Computed values

| Crystal | Symmetry | Case | Functional | Result |
|---|---|---|---|---|
| Ga2AlSb3 | I-4m2 | +2.4% uniaxial strain along [100] | PET-OMat-S (machine-learned potential) | volume per atom 30.5 Å^3/atom |
| Hf4 Rh1 Zn1 | P4/mmm | - | r2SCAN+SOC | theoretical band gap 0.00 eV |